Calculated properties

Crystal & Case & Method & Remark & Result \\
\hline
methylated amorphous SiO2 (a model of SiOCH), with 2.8 Si-CH3 and 1.4 OH per nm² & reaction O-H* + MoCp2H2 → O-MoH2(C5H5)* + CpH (MoCp2H2 = bis(cyclopentadienyl)dihydridomolybdenum), 1.45 nm² cell & r2SCAN+rVV10 & one patch of a glass that a learned potential made; the slab may have a lower form & length of the new Mo-O bond in the product 1.89 Å \\
hydroxylated m-ZrO2(-111), bridging OH coverage 4.5 nm⁻² & reaction MoOF4 → MoOF3* + F*, 1.33 nm² cell & r2SCAN+rVV10 & - & length of the new Mo-O bond in the product 1.84 Å; length of the new F-Zr bond in the product 1.94 Å \\